First-principles data

With r²SCAN+D3(BJ), we obtain for Mg2GeO4 [Fd-3m] (at 2.5 GPa) a CBM effective mass of 0.36 m_e.
With DFT (PBEsol), we obtain for KSnAs [P63mc, no. 186] (-2% biaxial strain parallel to (10-10)) a CBM effective mass of 0.11 m_e.
Calculations on C10H6S2 [P-1, no. 2] with HSE06+D3 yield a CBM effective mass of 1.53 m_e.
Calculations on HfSSe [C2/m, no. 12] (at a pressure of 1.5 GPa) with rev-vdW-DF2 yield a CBM effective mass of 0.46 m_e.
Calculations on BaPbSn2O6 [Pmm2] (-4.5% biaxial strain in the (010) plane) with DFT (PBEsol) yield a CBM effective mass of 0.26 m_e.
With DFT (PBEsol), we obtain for Zn4SSe2Te [Pmm2] (at 2 GPa) a CBM effective mass of 0.11 m_e.
Calculations on Na2SrSe2 [P-3m1] (+2% biaxial strain in the (11-20) plane, other dimensions held) with HSE06 hybrid DFT yield a CBM effective mass of 0.24 m_e.
Calculations on Li3AgI4 [Amm2] with HSE06 hybrid DFT yield a CBM effective mass of 0.30 m_e.